At the LDA level, monoclinic ordered Hf$_{0.25}$Ti$_{0.75}$O$_2$ in No. 10 shows a theoretical band gap E$_g$ of 1.96 eV.